transition-state theory on rev-vdW-DF2//r²SCAN+rVV10 (no better than guessing on published processes) gives the initial uptake of MoCl5 after the inhibitor trimethoxy(propyl)silane (100 Pa; a full layer wherever it stays) on bare C54-TiSi2(001) vs. a-SiO2 (4.1 OH/nm²) (precursor pressure of 10 Pa) (remark: this method missed its lab check on sticking probabilities; first steps on ideal surfaces, not a film's selectivity; one patch of a glass that a learned potential made; the slab has a lower form; this approach missed its lab check on selectivity; uptake on SiO2 may be too low; uptake on TiSi2(001) is rough) a log10 of the uptake rate on TiSi2(001) over that on SiO2 (250 °C) of 2.0, a log10 of the uptake rate on TiSi2(001) over that on SiO2 (400 °C) of 2.5 and a log10 of the uptake rate on TiSi2(001) over that on SiO2 (550 °C) of 2.8.